Computed values

Within r2SCAN+rVV10, ordered InSb0.5P0.5 [P-4m2] is found to have a compression modulus of 56 GPa. Within r2SCAN+rVV10, Heusler Ga2IrLi is found to have a net magnetic moment μ of 0.00 μB per atom.